AuTeSe (space group #13), Au(Se)^{×}, supercell size: 24 atoms, reference: pure elements by mBEEF (remark: doubtful: it includes the strain energy of another functional's geometry) → defect formation energy 0.38 eV
NbTaP2 (space group #7), Si(P) (next to 1 Nb and 5 Ta), 1-in-16 replacement by mBEEF (remark: doubtful: it includes the strain energy of another functional's geometry) → energy of substitution 1.71 eV
Zn3CdS3Te (space group #156), Va(Zn)^{×} (site 4 of 6), supercell size: 48 atoms, reference: pure elements by r²SCAN → defect formation energy 3.39 eV
(0001)-oriented RhIr3 surface (space group #194), t_film = 4.4 Å by r²SCAN → near-Fermi-level density of states (DOS, window half-width ≈ 0.2 eV) 1.411 states/eV per atom
L12 Pt3Cr, Ag(Pt), 1-in-24 replacement by PBEsol+DMFT → largest long-lived d-shell local moment in the paramagnetic state 3.455 Bohr magnetons, highest instantaneous on-site magnetic moment of the d electrons 3.716 Bohr magnetons
RhNaK2H6 (space group #164) by HSE → theoretical largest energy gap near the Fermi level 4.472 eV, theoretical energy gap between occupied and unoccupied states 4.472 eV
Ga3In5Se8 (space group #6) by rVV10 → B0 29 GPa
AlCuNi (space group #107) by GGA-PBEsol (remark: without LO-TO splitting) → top zone-centre optical mode 313 cm-1